DFT results

Task: estimate the r2SCAN result for Y2Ni4AlGe3 in P-4m2.
Answer: unscreened plasma energy of free electrons 4.48 eV, least unscreened plasma energy over polarisations 3.47 eV, lowest plasmon 16.39 eV, plasmonic quality −ε1/ε2 at 633 nm 0.25, sunlight absorbed by an opaque piece 41 % and daylight through a 10 nm film 37 %

Task: estimate the r2SCAN+rVV10 result for Ge2AsTe3 in Immm.
Answer: nearest neighbours (As–Te) 2.94 Å and nearest neighbours (Ge–Te) 2.94 Å

Task: estimate the r2SCAN result for V2Fe3Si in P63/mmc.
Answer: volume 12.1 Å³/atom

Task: estimate the r2SCAN result for Y10Sn3As3 in P-62m.
Answer: absorption of a small sphere in water (400 to 700 nm) 15 μm²/μm³ and absorption of a small sphere in water (700 to 1350 nm) 6.2 μm²/μm³

Q: What does r2SCAN+U give for RbU(SO4)2 in P63/mmc?
A: The electrons per atom (filled shells, Rb 4p) is 6.0, the band centre from the valence band top (filled shells, Rb 4p) is -11.10 eV, the electrons per atom (filled shells, U 6d) is 1.0, the band centre from the valence band top (filled shells, U 6d) is -7.09 eV, the electrons per atom (filled shells, U 5f) is 3.2 and the band centre from the valence band top (filled shells, U 5f) is -0.10 eV.

Task: estimate the r2SCAN+rVV10 result for CsK3Ag2P2 in Pm.
Answer: distance to the next valence band 0.14 eV

Q: What does r2SCAN give for Sc6RhAg in I4/mmm?
A: The largest spin moment within a sphere is 0.71 μB.

Q: What does r2SCAN give for TlHSeO3 in P-1?
A: The volume is 15.4 Å³/atom.

Task: estimate the r2SCAN+U shifted to the HSE06 gap result for Fe2TeO6 in P42/mnm.
Answer: onset of direct absorption at 1 per μm 3.55 eV, calculated onset above band gap 0.24 eV, onset of direct absorption at 10 per μm 3.96 eV, direct absorption at 589 nm 0.00 per μm and efficiency of an ideal solar cell 0.5 μm thick by direct absorption 1.0 %

Task: estimate the r2SCAN result for BaNi2Sn2 in C2/m.
Answer: permittivity at 633 nm (ε1) -2.9 and permittivity at 633 nm (ε2) 12

Task: estimate the r2SCAN+U result for MnTi3(PO4)6 in R3.
Answer: volume 13.1 Å³/atom

Q: What does HSE06 give for La2Cu2O5 in Ima2?
A: The sizes of the largest moments within atomic spheres (Cu) is 0.69 μB.

Q: What does r2SCAN+U+rVV10 give for CaMnSn2Br8 in P2/m?
A: The energy above hull is 52 meV/atom, the density is 4.24 g/cm³ and the formation energy with spin-orbit coupling is -1.245 eV/atom.

Q: What does r2SCAN+rVV10 give for Ba2Sc2Sb2S in I4/mmm?
A: The reflectance (450 nm) is 34 %, the reflectance (550 nm) is 33 %, the reflectance (633 nm) is 34 % and the reflectance (650 nm) is 33 %.

Task: estimate the r2SCAN result for YSc4Mg in P4/mmm.
Answer: permittivity at 633 nm (ε1) -3.5 and permittivity at 633 nm (ε2) 17

Task: estimate the r2SCAN result for Sr2NiPtAl4 in Amm2.
Answer: electrons per atom (filled shells, Ni 3d) 9.0, band centre from the Fermi level (filled shells, Ni 3d) -2.00 eV, electrons per atom (filled shells, Pt 5d) 9.1, band centre from the Fermi level (filled shells, Pt 5d) -4.05 eV, electrons per atom (filled shells, Al 3p) 2.5 and band centre from the Fermi level (filled shells, Al 3p) -2.77 eV